When Pd5AuAs in P4/mmm is calculated with DFT (r2SCAN), the second-order elastic constant C11 is 209 GPa, the second-order elastic constant C12 is 144 GPa, the second-order elastic constant C13 is 135 GPa, the second-order elastic constant C33 is 222 GPa, the second-order elastic constant C44 is 52.4 GPa and the second-order elastic constant C66 is 64.1 GPa.
When Ag2OsCl6 in R-3 is calculated with r2SCAN+rVV10, the hole eff. mass (ab plane) is 3.1 m0 and the m_h* along c is 2.2 m0.
When La8CoMn7O24 in Pm-3m is calculated with r2SCAN+U, the formation energy per atom is -2.91 eV atom⁻¹.
We ran r2SCAN+U+rVV10 on Cs3WCl7 in P4/mbm and found that its electron effective mass in the ab plane is 38 m0 and its effective electron mass in the c direction is 1.3 m0.
We ran DFT (r2SCAN) on Sr2AuGa3Ge4 in P-4m2 and found that its cell volume per atom is 21.6 Å³/atom.
We ran hybrid DFT (HSE06) on Ba3Se2S in Immm and found that its computed minimum direct band gap is 3.07 eV, its computed E_gap with SO coupling is 2.74 eV and its computed lowest direct bandgap including spin-orbit interaction is 2.93 eV.
We ran DFT (r2SCAN) on CaPbAc2O6 in P21/c and found that its formation energy per atom is -2.83 eV atom⁻¹.
When B6C in R-3m is calculated with DFT (r2SCAN), the optical absorption per unit volume of a small spherical particle in water between 400 and 700 nm is 10 μm²/μm³ and the optical absorption per unit volume of a small spherical particle in water between 700 and 1350 nm is 2.4 μm²/μm³.
We ran DFT (r2SCAN) on Ni7Sn in P-6m2 and found that its cell volume per atom is 11.6 Å³/atom.
When Nb6NiIr in Pm-3 is calculated with DFT (r2SCAN), the formation energy per atom is -0.28 eV atom⁻¹.
When Ba2Cu4BiSb3 in P-4m2 is calculated with DFT (r2SCAN), the Im ε_inter at ħω = 3 eV is 14 and the Im ε_inter at ħω = 5 eV is 6.9.
When Hf2CuAs4 in P-4m2 is calculated with DFT (r2SCAN), the second-order elastic constant C11 is 215 GPa, the second-order elastic constant C12 is 86.2 GPa, the second-order elastic constant C13 is 84.1 GPa, the second-order elastic constant C33 is 136 GPa, the second-order elastic constant C44 is 63.3 GPa and the second-order elastic constant C66 is 75.3 GPa.